Task: estimate the r2SCAN+rVV10 result for the reaction SiMe2(tBu)(NMe2) → SiMe2(tBu)* + NMe2* (SiMe2(tBu)(NMe2) = (tert-butyl)(dimethylamino)dimethylsilane) on a-Al2O3 slab with 7.2 surface OH per nm² (surface cell area 1.11 nm²) (remark: one patch of a glass that a learned potential made; other bonds change too; the slab has a lower form).
Answer: net Bader charge of the reacting Al atom at the TS 2.58 e, net Bader charge of the reacting O atom at the TS -1.45 e, net Bader charge of the reacting Si atom at the TS 2.80 e and net Bader charge of the reacting N atom at the TS -1.33 e